First-principles data

crystal	space group	functional	remark	energy per atom referenced to the Pmmn structure [meV atom⁻¹]
copper monotelluride	No. 194	DFT-LDA	doubtful: it includes the strain energy of another functional's geometry	39.11
cobalt monosilicide	No. 62	GGA-PBE	doubtful: it includes the strain energy of another functional's geometry	-101.9
Ta2O5	I4/mmm	optB88-vdW	doubtful: it includes the strain energy of another functional's geometry	183.8
ordered Hf₀.₅Zr₀.₅O₂	No. 65	GGA-PBE	-	-11.01